Computed values

Q: What does r²SCAN with a full core hole give for an O atom (neighbours Zn at 1.87 Å (which has 3 O), Zn at 1.98 Å (4 O), Zn at 2.08 Å (4 O), In at 2.20 Å (3 O); 2.55 Å from the defect) at an O vacancy (charge 0; the missing O was bonded to 3 In and 1 Zn; nearest metals In at 1.5 Å, In at 2.0 Å, Zn at 2.8 Å, In at 2.8 Å and In at 3.3 Å) in a-InGaZnO<sub>4</sub> (low density, 5.24 g/cc) (1 eV line broadening, absolute energy scale set by the measured peak of ZnO) (remark: such values missed their lab check; a learned potential made the glass)?
A: The O K-edge absorption threshold (taken at a cross-section of 0.25 Mb) is 531.90 eV, the center of gravity of the O K-edge absorption from 528 to 548 eV is 538.32 eV, the O K-edge XANES peak energy (peak 1 of 4) is 533.7 eV, the photon energy of O K-edge absorption peak 2 of 4 is 535.5 eV, the O K-edge photoabsorption peak location (no. 3 of 4) is 541.0 eV and the location of the 4th of 4 maxima in the O K-edge absorption cross-section is 543.4 eV.